[HSE06] rhombohedral Ti₅O(AsO₄)₆ [R3̄]: net magnetic moment = 0.00 μB/atom
[r2SCAN] monoclinic Cs₁₀AgCu₄Nb₄SbTe₂₀ [C2]: net magnetic moment = 0.00 μB/atom
[r2SCAN] rhombohedral ThTaN₃ [R3m]: net magnetic moment = 0.00 μB/atom
[r2SCAN+rVV10] rhombohedral PbSnNb₂S₄ [R3̄m]: net magnetic moment = 0.00 μB/atom
[r2SCAN] triclinic La₂Y₆₈Hf₃Mo₁₁O₁₄₄ [P1̄]: net magnetic moment = 0.00 μB/atom
[r2SCAN+rVV10] NiPtAl2 [Fm-3m]: net magnetic moment = 0.00 μB/atom
[r2SCAN] YThGe2 [Cmcm]: net magnetic moment = 0.00 μB/atom
[r2SCAN] Bi2Cd3O6 [P-1]: net magnetic moment = 0.00 μB/atom